{"compound": "InS", "system": "isolated sheet, bilayer, one layer rotated by 180°, S at the hollow site", "method": "PBEsol+D3(BJ)", "ionization potential (IP) [eV]": 6.0}
{"compound": "ordered GaSe0.5S0.5", "system": "isolated sheet, parallel bilayer, S-on-Ga stacking", "method": "LDA", "remark": "doubtful", "ionization potential (IP) [eV]": 5.6}
{"compound": "Tl2O", "system": "sheet, two layers, turned 180°, Tl over a deeper Tl", "method": "SCAN", "ionization potential (IP) [eV]": 5.0}
{"compound": "Zn2AsBr", "system": "isolated sheet", "method": "r2SCAN+rVV10", "remark": "doubtful", "ionization potential (IP) [eV]": 4.4}
{"compound": "WS2", "system": "isolated sheet, 2L, θ = 180°, S atop S", "method": "PBE+D3(BJ)", "ionization potential (IP) [eV]": 5.5}
{"compound": "MoSeTe", "system": "isolated sheet, bilayer, 180° twist, Te on top of Mo", "method": "r2SCAN", "remark": "doubtful", "ionization potential (IP) [eV]": 5.7}
{"compound": "PtS2", "system": "isolated sheet, bilayer, parallel stacking, S above subsurface S", "method": "HSE06@PBE", "remark": "doubtful: the step to a band edge, which was taken from another method's bands, may not hold here", "ionization potential (IP) [eV]": 5.9}
{"compound": "GaSe", "system": "isolated sheet, bilayer, 180° twist, Se on top of Ga", "method": "PBEsol+D3(BJ)", "ionization potential (IP) [eV]": 5.5}
{"compound": "SiSSe", "system": "isolated sheet, two monolayers in the same orientation, selenium above selenium", "method": "PBE+D3(BJ)", "remark": "doubtful", "ionization potential (IP) [eV]": 5.9}
{"compound": "CdCl2", "system": "sheet, two layers, parallel, Cl over a deeper Cl", "method": "SCAN", "ionization potential (IP) [eV]": 8.4}
{"compound": "WSeTe", "system": "isolated sheet, parallel bilayer, Te-on-Se stacking", "method": "BLYP", "remark": "doubtful", "ionization potential (IP) [eV]": 5.1}
{"compound": "LuTlPI", "system": "sheet", "method": "rev-vdW-DF2", "remark": "doubtful", "ionization potential (IP) [eV]": 5.5}
{"compound": "InGaSSe", "system": "isolated sheet", "method": "r2SCAN", "remark": "doubtful", "ionization potential (IP) [eV]": 6.6}
{"compound": "HfSe2", "system": "isolated sheet, bilayer, 180° twist, Se on top of Hf", "method": "PBE0@PBE", "remark": "doubtful", "ionization potential (IP) [eV]": 6.3}
{"compound": "Bi2S3", "system": "sheet, two layers, parallel, S over a deeper S", "method": "r2SCAN+D3(BJ)", "ionization potential (IP) [eV]": 6.4}
{"compound": "MoSTe", "system": "isolated sheet", "method": "LDA", "remark": "doubtful", "ionization potential (IP) [eV]": 6.1}
{"compound": "Zn2PBr", "system": "isolated sheet, parallel bilayer, Br-on-Zn stacking", "method": "r2SCAN", "ionization potential (IP) [eV]": 4.3}
{"compound": "Sb2Se3", "system": "isolated sheet, 2L, θ = 180°, Se atop Se", "method": "PBE0@PBE", "ionization potential (IP) [eV]": 5.6}
{"compound": "Bi2Te2Se", "system": "isolated sheet, parallel bilayer, Te-on-Bi stacking", "method": "HSE06", "ionization potential (IP) [eV]": 5.4}
{"compound": "GaS", "system": "sheet, two layers, turned 180°, S over a hollow", "method": "optB88-vdW", "ionization potential (IP) [eV]": 5.9}
{"compound": "MoSe2", "system": "isolated sheet, two monolayers in the same orientation, selenium above selenium", "method": "HSE06@PBE", "ionization potential (IP) [eV]": 5.4}
{"compound": "CdF2", "system": "isolated sheet, two monolayers in the same orientation, fluorine above fluorine", "method": "LDA", "ionization potential (IP) [eV]": 9.2}
{"compound": "WSSe", "system": "sheet, two layers, turned 180°, S over W", "method": "PBE+D3(BJ)", "remark": "doubtful", "ionization potential (IP) [eV]": 4.3}
{"compound": "PtSe2", "system": "isolated sheet, bilayer, parallel stacking, Se above subsurface Se", "method": "HSE06", "ionization potential (IP) [eV]": 5.2}
{"compound": "ordered GaTe0.5Se0.5", "system": "isolated sheet, parallel bilayer, Te-on-Se stacking", "method": "HSE06", "remark": "doubtful", "ionization potential (IP) [eV]": 5.9}
{"compound": "ordered In0.5Ga0.5S", "system": "isolated sheet, 2L, θ = 180°, S atop S", "method": "HSE06@PBE", "remark": "doubtful", "ionization potential (IP) [eV]": 6.9}
{"compound": "ZrS2", "system": "isolated sheet, 2L, θ = 180°, S atop S", "method": "HSE06", "ionization potential (IP) [eV]": 7.0}
{"compound": "MoSSe", "system": "isolated sheet, parallel bilayer, S-on-Se stacking", "method": "HSEsol", "remark": "doubtful", "ionization potential (IP) [eV]": 5.1}
{"compound": "WSe2", "system": "isolated sheet, parallel bilayer, Se-on-W stacking", "method": "r2SCAN", "remark": "doubtful", "ionization potential (IP) [eV]": 5.2}
{"compound": "PbBr2", "system": "isolated sheet", "method": "r2SCAN", "ionization potential (IP) [eV]": 7.3}
{"compound": "ordered InTe0.5Se0.5", "system": "isolated sheet, bilayer, 180° twist, Se on top of Te", "method": "optB88-vdW", "remark": "doubtful", "ionization potential (IP) [eV]": 4.6}
{"compound": "SnSSe", "system": "sheet", "method": "PBEsol+D3", "remark": "doubtful", "ionization potential (IP) [eV]": 6.3}